- RbLi2BiCl6 in R-3: r²SCAN+D4 me* 1.12 m₀
- CaRh2GaSi in I4mm: LDA D(E) averaged from about 0.2 eV below to about 0.2 eV above EF 0.409 states/eV per atom
- PbTi2O5 in Pmmn, under 3 GPa pressure: PBEsol (remark: without LO-TO splitting) top zone-centre optical mode 765 cm-1
- CaOBr in C2/m: HSE06+BSE exciton binding energy (lowest direct state) 2.930 eV, lowest optically allowed excitonic transition energy 4.240 eV
- CdGaAsSe in R3m: PBEsol formation energy from the elements -0.40 eV/atom
- MgSc2Ag in Fm-3m: PBEsol bulk elastic modulus 69 GPa
- Li2PtO3 in C2/m: BLYP (remark: doubtful: it includes the strain energy of another functional's geometry) formation energy from the elements -1.46 eV/atom
- YNbN2 in P6_3/mmc, ε_biax = +3% in the (0001) plane: HISS (remark: without LO-TO splitting) top zone-centre optical mode 698 cm-1